Computed values

the gas-phase reaction Sn(vinyl)Cl3 → SnCl3 + vinyl by PBE0-D3(BJ) -> Sn-L bond length in the reactant (L = leaving ligand, bound through C) 2.103 angstrom, total bond order to the leaving ligand (Wiberg-Mayer analysis) 0.84, relaxed bond force constant k_relaxed for the bond that dissociates 238 N/m, sum of Bader atomic charges over the leaving ligand in the reactant -0.26 e, unrelaxed electronic dissociation energy 321 kJ/mol
gas-phase reaction SnMe(OH)3 → Sn(OH)3 + Me by PBE0-D3(BJ) -> Sn-L bond length in the reactant (L = leaving ligand, bound through C) 2.110 angstrom, total bond order to the leaving ligand (Wiberg-Mayer analysis) 0.87, relaxed bond force constant k_relaxed for the bond that dissociates 232 N/m, sum of Bader atomic charges over the leaving ligand in the reactant -0.28 e, unrelaxed electronic dissociation energy 330 kJ/mol
gas-phase reaction SnMe3(OSiH3) → SnMe2(OSiH3) + Me by PBE0-D3(BJ) -> Sn-L bond length in the reactant (L = leaving ligand, bound through C) 2.138 angstrom, total bond order to the leaving ligand (Wiberg-Mayer analysis) 0.86, relaxed bond force constant k_relaxed for the bond that dissociates 217 N/m, sum of Bader atomic charges over the leaving ligand in the reactant -0.37 e, unrelaxed electronic dissociation energy 330 kJ/mol
gas-phase reaction SnEt → Sn + Et by PBE0-D3(BJ) -> Sn-L bond length in the reactant (L = leaving ligand, bound through C) 2.199 angstrom, total bond order to the leaving ligand (Wiberg-Mayer analysis) 0.94, relaxed bond force constant k_relaxed for the bond that dissociates 170 N/m, sum of Bader atomic charges over the leaving ligand in the reactant -0.43 e, unrelaxed electronic dissociation energy 240 kJ/mol